Calculated properties

Ta2VS6, sheet by GGA-PBEsol → net magnetic moment μ 0.1 μB per atom
trigonal nickel thiogallate (NiGa₂S₄) [P-3m1] by PBE+D2 (remark: not the ground state) → net magnetic moment μ 0.3 μB per atom
Ti2TaCo6Al3 [Pmm2] by GGA-PBEsol → net magnetic moment μ 0.0 μB per atom
TiVCo6N2 [Fm-3m] by GGA-PBEsol → net magnetic moment μ 0.7 μB per atom
rhombohedral CoPt(11-20) surface [R-3m], film 6.6 angstroms in thickness by GGA-PBEsol → net magnetic moment μ 1.1 μB per atom
chromium gallium carbide MAX phase(10-10) surface, film 12.3 angstroms in thickness by r²SCAN → net magnetic moment μ 0.7 μB per atom
TiCrN2 [P4/mmm], (110) surface, 8.3 Å film by GGA-PBEsol → net magnetic moment μ 0.7 μB per atom
iron platinum (FePt), film, in (110) orientation,, ~8 Å thick, outermost Fe replaced by Mo by GGA-PBEsol (remark: doubtful) → net magnetic moment μ 0.5 μB per atom
elemental chromium (Cr), film, in (001) orientation,, ~10 Å thick, outermost Cr replaced by Mn by GGA-PBEsol (remark: doubtful) → net magnetic moment μ 0.8 μB per atom
monoclinic Co₄Pd₃(100) surface [C2/m], film 10.4 angstroms in thickness by GGA-PBEsol → net magnetic moment μ 1.2 μB per atom
TaN, (11-20) film, about 7 Å thick, with Mo for the outermost Ta by r²SCAN → net magnetic moment μ 0.2 μB per atom
orthorhombic CoCu₃(110) surface [Pmmm], film 8.1 angstroms in thickness by BLYP → net magnetic moment μ 0.4 μB per atom